DFT results

compound	symmetry	theory	effective mass of electrons [m_0]
ZrSn₂Se₆ (zirconium tin selenide)	P3̄m1	DFT-LDA	0.42
K₂I₃BrF₂	I4mm	DFT (PBEsol)	0.34
C₄H₉NO₄S	Pc	rVV10	2.50
Cd₄GeSiO₈	P2/m	DFT (r2SCAN)	0.20